DFT results

When the reaction CF₃OO(g) + e⁻ → O⁺(g) + CF₃O⁻(g) + e⁻ (parent molecule: trifluoromethylperoxyl radical) is calculated with B2GP-PLYP-D3(BJ)//ωB97X-D3(BJ) (remark: not checked against measurements), the thermochemical threshold at 0 K is 11.58 eV. We ran B2GP-PLYP-D3(BJ)//ωB97X-D3(BJ) on dissociative electron ionisation of isolated SnCl₄(OH₂) (products: SnCl₄, H₂O⁺, 2 e⁻) (remark: not checked against measurements) and found that its thermochemical threshold at 0 K is 12.73 eV. When the gas-phase dissociative electron attachment e⁻ + ZrCl4 → ZrCl3⁻ + Cl is calculated with B2GP-PLYP-D3(BJ)//ωB97X-D3(BJ) (remark: not checked against measurements; a ground state's spin is unsure; spin-contaminated), the thermochemical threshold at 0 K is 3.63 eV. We ran PBE0-D3(BJ)//ωB97X-D3(BJ) on the gas-phase dissociative ionization e⁻ + SiPh(OMe)3 → Si(OMe)3⁺ + Ph + 2 e⁻ (remark: not checked against measurements) and found that its thermochemical threshold at 0 K is 10.58 eV. We ran B2GP-PLYP-D3(BJ)//ωB97X-D3(BJ) on the gas-phase dissociative ionization e⁻ + Rh(Me-amd)2 → Rh(Me-amd) + Me-amd⁺ (rearranged) + 2 e⁻ (Me-amd: N,N'-dimethylacetamidinato) (remark: not checked against measurements; a ground state's spin is unsure; spin-contaminated) and found that its thermochemical threshold at 0 K is 12.31 eV. When the gas-phase dissociative ionization e⁻ + Mo(EtCp)(CO)(NO) → Mo(CO)(NO) + EtCp⁺ + 2 e⁻ is calculated with r2SCAN-D4//ωB97X-D3(BJ) (remark: not checked against measurements; the double hybrid and the other functionals disagree; a ground state's spin is unsure), the thermochemical threshold at 0 K is 12.07 eV. When the gas-phase dissociative electron attachment e⁻ + MoO(acac) → Mo(acac)⁻ + O (acac: acetylacetonato) is calculated with ωB97M-V//ωB97X-D3(BJ) (remark: not checked against measurements; a ground state's spin is unsure; spin-contaminated), the thermochemical threshold at 0 K is 6.43 eV. When the gas-phase dissociative electron attachment e⁻ + MoOCl(OMe) → MoCl(OMe)⁻ + O is calculated with PBE0-D3(BJ)//ωB97X-D3(BJ) (remark: not checked against measurements), the thermochemical threshold at 0 K is 5.05 eV. When the gas-phase dissociative ionization e⁻ + NiF(dmamp) → Ni(dmamp) + F⁺ + 2 e⁻ (dmamp: 1-dimethylamino-2-methyl-2-propoxo) is calculated with r2SCAN-D4//ωB97X-D3(BJ) (remark: not checked against measurements), the thermochemical threshold at 0 K is 23.04 eV. When the gas-phase dissociative electron attachment e⁻ + GaCl2(OPh) → GaCl(OPh)⁻ + Cl is calculated with ωB97M-V//ωB97X-D3(BJ) (remark: not checked against measurements), the thermochemical threshold at 0 K is 1.04 eV. When the gas-phase dissociative ionization e⁻ + GeHMeCl2 → GeHMeCl⁺ + Cl + 2 e⁻ is calculated with B2GP-PLYP-D3(BJ)//ωB97X-D3(BJ) (remark: not checked against measurements), the thermochemical threshold at 0 K is 11.54 eV. We ran r2SCAN-D4//ωB97X-D3(BJ) on gas-phase negative ion formation via e⁻ + GeH(NH₂) → Ge(NH₂) + H⁻ (remark: not checked against measurements) and found that its thermochemical threshold at 0 K is 2.18 eV.